Computed values

Formula  Symmetry  Functional  Result
monoclinic Nb₂Ba₃O₈  C2/m  r2SCAN meta-GGA  calculated density 5.33 g/cm^3; E_coh 6.35 eV/atom
NiC  R-3m  r²SCAN+rVV10  calculated density 6.60 g/cm^3; E_hull (compound itself excluded from the hull) 161 meV atom⁻¹; E_coh 6.15 eV/atom; DOS at the Fermi level 0.65 per eV per atom
orthorhombic Cl₂O₃F₄  Pnma  r²SCAN+rVV10  calculated density 2.45 g/cm^3; E_hull (compound itself excluded from the hull) 19 meV atom⁻¹; E_coh 2.09 eV/atom
tetragonal CuLiNaOF₂  I4/mmm  r2SCAN meta-GGA  calculated density 3.79 g/cm^3; E_hull (compound itself excluded from the hull) 189 meV atom⁻¹; E_coh 3.97 eV/atom
tetragonal Nb₅Se₄  I4/m  r2SCAN meta-GGA  calculated density 7.60 g/cm^3; E_hull (compound itself excluded from the hull) 12 meV atom⁻¹; E_coh 5.50 eV/atom; DOS at the Fermi level 0.53 per eV per atom
tetragonal TiMgTe  P4/nmm  r²SCAN+rVV10  calculated density 4.83 g/cm^3; E_hull (compound itself excluded from the hull) 54 meV atom⁻¹; E_coh 3.71 eV/atom; DOS at the Fermi level 0.36 per eV per atom
orthorhombic GaPt₂B₂  Cmmm  r2SCAN meta-GGA  calculated density 12.62 g/cm^3; E_hull (compound itself excluded from the hull) 320 meV atom⁻¹; E_coh 5.37 eV/atom; DOS at the Fermi level 0.28 per eV per atom
monoclinic Mo₂ZrO₆  P2₁/c  r2SCAN meta-GGA  calculated density 6.21 g/cm^3; E_hull (compound itself excluded from the hull) 21 meV atom⁻¹; E_coh 6.41 eV/atom; DOS at the Fermi level 0.11 per eV per atom
monoclinic GeMo₂N₄  Pc  r2SCAN meta-GGA  calculated density 6.97 g/cm^3; E_hull (compound itself excluded from the hull) 100 meV atom⁻¹; E_coh 5.23 eV/atom; DOS at the Fermi level 0.23 per eV per atom
orthorhombic NiCo₂As  Cmcm  r2SCAN meta-GGA  calculated density 8.68 g/cm^3; E_hull (compound itself excluded from the hull) 115 meV atom⁻¹; E_coh 4.29 eV/atom; DOS at the Fermi level 0.75 per eV per atom
TaRhZn  P4/nmm  r2SCAN meta-GGA  calculated density 12.84 g/cm^3; E_hull (compound itself excluded from the hull) 89 meV atom⁻¹; E_coh 5.35 eV/atom; DOS at the Fermi level 0.49 per eV per atom
rhombohedral CuPd₄Ni₃  R-3m  r2SCAN meta-GGA  calculated density 10.50 g/cm^3; E_coh 4.25 eV/atom; DOS at the Fermi level 0.633 per eV per atom